Relaxed structures from a DFT study of these cases:
- an In vacancy near the interface of amorphous Al2O3 on amorphous In3GaZn2O8
- an In vacancy with added 3 H near the interface of amorphous Al2O3 on amorphous In3GaZn2O8

They can include metastable forms and reference structures, such as a clean host or a free molecule. Learned potentials proposed many of the starting structures, and made any amorphous part.

A periodic cell (Al52Ga10H3In29O158Zn20, charge +5, net moment 1 μB), relaxed in r2SCAN:
272
Lattice="11 0 0 0 11 0 0 0 26.1985" pbc="T T T"
O 7.521 9.492 0.242
O 0.297 10.08 0.224
In 8.162 3.587 0.256
O 5.529 7.194 0.635
In 2.563 3.788 0.669
Zn 3.525 0.375 0.766
Zn 6.883 0.208 0.855
O 5.951 3.203 1.141
Ga 5.707 5.318 1.076
In 3.463 7.498 1.118
In 9.385 9.147 1.053
O 9.263 5.025 1.228
O 1.308 7.758 1.187
O 3.837 5.255 1.45
In 0.117 6.043 1.455
Zn 0.12 2.446 1.648
O 3.228 9.714 1.737
O 9.216 2.558 1.761
O 3.259 2.064 1.934
Zn 1.296 9.734 1.968
O 1.045 4.019 2.329
O 9.408 7.498 2.361
O 5.808 0.15 2.478
O 8.806 10.698 2.461
O 0.835 0.825 2.605
In 5.292 2.178 2.815
O 6.49 5.651 2.801
Zn 8.411 5.784 2.827
O 3.945 7.299 3.196
Zn 4.055 5.217 3.447
Ga 10.257 0.14 3.507
Ga 2.32 1.581 3.513
In 4.26 9.542 3.538
Zn 8.799 2.819 3.613
O 0.509 6.528 3.638
O 0.127 9.465 3.603
O 7.113 2.028 3.995
O 9.392 4.558 4.115
Ga 10.139 7.762 4.09
Zn 2.265 7.156 4.228
In 7.207 10.756 4.152
O 3.568 0.449 4.31
O 4.668 3.573 4.255
O 6.084 8.993 4.299
In 0.606 4.46 4.38
O 10.012 1.581 4.588
In 6.293 6.939 4.575
O 1.743 2.608 4.939
O 2.595 5.34 4.873
O 8.473 7.164 4.962
O 2.787 8.826 5.096
Zn 1.029 9.582 5.354
O 8.854 10.217 5.47
In 6.266 2.98 5.675
O 6.77 5.103 5.826
O 10.785 8.131 5.907
Zn 4.326 0.535 6.08
O 6.346 0.524 6.058
In 8.902 5.058 6.123
In 3.122 3.919 6.211
O 4.949 6.994 6.238
In 9.117 1.077 6.42
O 0.068 4.847 6.401
Zn 1.149 1.623 6.56
O 4.495 2.398 6.665
O 8.085 3.009 6.807
In 8.807 8.443 6.753
In 3.69 8.376 6.933
O 1.182 10.684 6.888
Zn 0.331 6.609 7.051
Zn 5.736 5.682 7.391
O 10.55 1.985 7.551
O 9.305 6.5 7.682
O 4.245 10.254 7.692
O 2.11 2.872 7.79
O 1.778 7.801 7.891
O 7.109 8.738 7.87
In 6.418 10.741 8.034
O 4.176 4.733 8.166
Ga 0.917 9.514 8.247
O 8.389 0.477 8.366
In 4.053 2.638 8.726
In 7.988 2.552 8.863
O 10.176 9.219 8.862
O 6.01 1.788 8.993
In 0.363 3.127 9.038
O 6.547 5.845 9.159
Zn 8.57 5.66 9.264
O 4.345 7.959 9.6
O 9.375 3.93 9.697
Zn 2.102 7.346 9.797
In 6.606 8.006 9.77
O 1.831 9.709 9.863
In 3.972 10.165 9.931
O 3.253 1.171 10.05
O 6.1 10.088 10.14
In 9.297 0.025 10.183
In 4.691 5.33 10.214
O 10.774 1.462 10.387
Ga 10.136 8.077 10.362
Zn 1.391 0.514 10.486
O 1.756 3.627 10.525
O 8.503 7.246 10.501
H 4.149 7.757 10.543
O 0.396 6.812 10.599
O 4.625 3.326 10.818
O 8.02 1.649 10.908
Zn 6.033 1.786 10.99
O 3.027 6.235 11.082
Ga 3.007 2.549 11.482
O 6.016 6.582 11.571
O 9.96 9.55 11.562
In 1.326 5.258 11.844
In 9.335 2.929 11.885
O 3.793 9.615 12.008
Zn 8.046 6.335 12.198
O 2.014 1.06 12.315
O 8.025 4.489 12.575
O 5.353 7.36 12.59
O 5.361 1.221 12.696
O 10.869 3.995 12.665
O 6.234 8.475 12.738
Zn 5.421 10.308 12.815
O 2.895 3.707 13.037
In 2.218 9.803 13.153
O 9.967 1.292 13.295
Ga 9.947 8.998 13.32
O 8.752 7.597 13.515
Ga 0.742 1.371 13.594
O 0.711 8.398 13.63
H 2.235 3.312 13.679
O 1.107 5.671 14.045
Ga 5.942 2.077 14.189
O 5.78 3.922 14.192
Al 7.623 4.228 14.275
Zn 4.021 4.525 14.333
Al 0.077 4.266 14.443
O 7.743 2.412 14.485
O 1.304 10.902 14.604
O 1.103 2.797 14.659
In 7.199 8.456 14.658
O 6.186 10.316 14.714
Al 0.79 7.146 14.892
O 9.408 9.904 14.857
O 9.418 4.506 15.064
In 9.151 1.068 15.24
O 7.311 5.795 15.293
H 4.145 9.78 15.283
O 3.292 9.313 15.403
O 4.087 5.867 15.763
O 10.271 7.266 15.821
O 5.271 1.581 15.899
Al 8.983 6.024 15.97
O 5.624 7.719 15.985
O 2.029 7.058 16.115
Al 3.75 7.633 16.132
O 3.076 3.6 16.231
Al 6.154 0.076 16.309
Al 9.807 8.95 16.347
Al 1.865 10.528 16.258
Al 5.829 5.873 16.355
Al 1.313 2.677 16.495
O 0.642 4.436 16.504
O 10.444 2.114 16.628
Al 2.327 5.247 16.569
O 8.127 8.406 16.655
O 7.836 0.377 16.785
O 2.154 1.157 16.802
Al 4.572 2.899 16.926
O 0.359 9.695 16.886
O 5.764 4.222 17.154
Al 9.724 3.602 17.314
O 5.47 9.849 17.389
O 8.882 5.198 17.527
Al 6.575 8.292 17.538
O 8.036 2.899 17.791
O 3.865 7.769 17.937
O 6.612 6.436 17.964
O 2.636 10.203 18.029
Al 7.262 4.484 18.122
Al 7.908 1.244 18.342
O 2.438 5.36 18.335
O 4.228 2.09 18.424
Al 4.127 9.434 18.449
O 1.445 2.693 18.588
Al 0.854 9.649 18.641
Al 2.566 1.183 18.654
Al 2.676 6.962 19
O 10.251 3.555 19.082
O 6.461 0.627 19.152
Al 1.146 4.416 19.221
O 1.335 8.046 19.16
O 10.157 9.152 19.212
O 9.355 0.907 19.309
O 6.817 8.588 19.272
O 0.891 0.294 19.412
Al 10.903 1.889 19.421
O 0.059 5.797 19.456
Al 7.207 6.838 19.717
O 7.503 4.787 19.862
Al 9.433 5.082 19.943
Al 10.657 7.494 19.909
Al 5.08 1.596 19.95
O 8.928 6.858 20.009
O 4.518 9.395 20.184
Al 9.441 10.38 20.235
O 3.368 0.895 20.319
Al 6.367 10.034 20.343
O 3.427 6.773 20.561
O 5.901 2.894 20.948
O 1.873 4.32 20.907
O 5.923 6.435 20.887
O 0.485 1.962 21.144
O 7.961 10.273 21.09
Al 6.109 4.685 21.344
Al 0.96 0.249 21.409
O 5.555 0.431 21.395
Al 4.812 7.789 21.352
O 2.069 9.876 21.503
Al 3.778 10.542 21.491
O 9.831 4.643 21.612
O 0.139 7.488 21.614
Al 2.941 5.527 21.704
O 10.429 10.446 21.659
O 6.149 8.842 21.976
Al 1.341 3.112 22.104
O 4.354 4.595 22.235
Al 6.469 1.764 22.291
Al 1.675 8.201 22.395
Al 0.073 5.804 22.529
O 3.578 8.301 22.591
O 8.137 2.292 22.732
Al 7.548 9.591 22.674
O 7.16 4.87 22.837
O 1.845 6.33 22.813
O 2.743 2.43 22.991
Al 8.803 4.111 22.982
O 0.603 4.059 23.34
O 3.943 10.943 23.292
O 0.964 0.481 23.365
O 8.99 8.936 23.438
Al 10.457 10.046 23.374
Al 4.113 3.414 23.536
O 7.017 0.077 23.619
O 5.554 2.39 23.712
O 9.771 5.946 23.729
Al 2.594 0.876 23.867
O 0.734 8.862 23.861
O 4.967 6.47 24.038
Al 8.386 1.341 24.243
Al 6.519 5.811 24.22
Al 4.079 7.917 24.227
Al 9.216 7.428 24.399
Al 5.36 10.8 24.359
O 9.795 0.313 24.546
O 9.302 3.484 24.634
O 7.516 7.169 24.824
O 5.318 9.106 24.826
Al 0.04 3.848 24.979
O 3.962 3.384 25.317
Al 0.458 0.615 25.37
O 2.758 8.037 25.363
O 2.272 0.622 25.536
Al 5.598 2.531 25.625
O 6.553 4.714 25.612
Al 0.973 8.418 25.629
O 7.425 1.763 25.692
O 10.228 7.758 25.805
Al 6.495 8.231 25.827
O 5.127 0.745 25.853
O 0.364 2.323 25.892
O 0.972 4.949 26.002
